With PET-OMAD-S (machine-learned potential), we obtain for ScBN<sub>2</sub> (space group #156) a volume of 10.0 Å³/atom.
Calculations on BaSrCa<sub>2</sub>N<sub>2</sub>Cl<sub>2</sub> (space group #160) (2:2 superlattice) with PET-MAD-S 1.6+D3(BJ) (machine-learned potential) yield a volume of 21.6 Å³/atom.
Calculations on Ba<sub>3</sub>SrBiSb (space group #44) (1:1 superlattice) with MACE-MPA-0 (machine-learned potential) yield a volume of 43.2 Å³/atom.
Calculations on NaLiTaNbO6 (space group R3) (1 + 1 superlattice) with MACE-MPA-0+D3(BJ) (machine-learned potential) yield a volume of 11.5 Å³/atom.
With GGA-PBEsol, we obtain for Ag2AlGaTe4 (space group P3m1) (2 + 2 superlattice) a volume of 30.3 Å³/atom.
Calculations on Ta<sub>2</sub>SiGe (space group #25) with PW91 yield a volume of 16.7 Å³/atom.
Calculations on HfZrW<sub>2</sub>N<sub>4</sub> (space group #187) (2:2 superlattice) with GGA-PBEsol yield a volume of 10.9 Å³/atom.
Calculations on MnFe<sub>2</sub>Ni (space group #47) with vdW-DF-cx yield a volume of 11.2 Å³/atom.